Computed values

Task: estimate the DFT (PBEsol) result for orthorhombic OsB2 in Pmmn.
Answer: density of states within about 0.2 eV of the Fermi level 0.203 states/eV per atom

Task: estimate the DFT-LDA result for a Ga substitutional on Sn in LiNbO3-type ZnSnO3 (substituted fraction x = 1/8).
Answer: theoretical widest gap near the Fermi level 1.461 eV and theoretical gap between filled and empty levels 0.000 eV
Experimentally, undoped ZnSnO3 (R3c) has a band gap of 3.4 eV.

Task: estimate the AM05 result for Sb substituting for Cd (site 1 of 4) in Cd6SSe5 in R3 (1 in 12) (remark: doubtful: it includes the strain energy of another functional's geometry).
Answer: substitution energy 2.19 eV

Task: estimate the DFT-LDA result for a neutral O interstitial in TiSnS4 in P3m1 (24-atom cell, from the pure elements).
Answer: defect formation energy -1.47 eV

Q: What does DFT (PBE) give for zinc blende Si0.5Ge0.5?
A: The bulk modulus is 74 GPa.

Q: What does DFT-LDA give for the beta-MoSi2 (0001) surface in #180 (11.0 Å thick layer) (remark: doubtful: it includes the strain energy of another functional's geometry)?
A: The surface energy is 2.35 J/m2.

Task: estimate the RPBE result for a (110) film of InN (approx. thickness 8 Å, Al instead of the outermost In).
Answer: work function 4.84 eV

Task: estimate the DFT-LDA result for the B1 KI (001) surface (17.5 Å thick layer) (remark: doubtful: it includes the strain energy of another functional's geometry).
Answer: surface energy 0.15 J/m2
In the lab, it shows a surface energy of 0.139 J/m² ((001) face, extrapolated to 0 K, cleavage or contact angle).

Task: estimate the PBE+D3(BJ) result for a sheet of CuI in #156 (layer count 3).
Answer: electron affinity 3.00 eV
As measured, CuI (F-43m) has an electron affinity of 3 eV.

Task: estimate the r2SCAN+rVV10 result for a neutral Te vacancy (site 1 of 3) in VMoSTe3 in P3m1 (24-atom cell).
Answer: density of states within about 0.4 eV of the Fermi level 0.350 states/eV per atom, spin polarisation near the Fermi level -2.96 %, net spin moment of the cell 0.180 μB and largest spin moment on one atom 1.637 μB

Task: estimate the MACE-MPA-0 (machine-learned potential) result for the wurtzite InP (11-20) surface (4.2 Å thick layer).
Answer: surface energy 0.45 J/m2
Experiment gives InP (F-43m) a surface energy of 0.86 J/m² (single crystal, (110) face, indentation bend fracture).

Task: estimate the DFT (r2SCAN) result for a neutral Ga-on-As antisite defect (site 1 of 5) in ordered Ga0.6Al0.4As in #160 (40 atoms per supercell) (remark: doubtful).
Answer: net spin moment of the cell 0.148 μB and largest spin moment on one atom 0.014 μB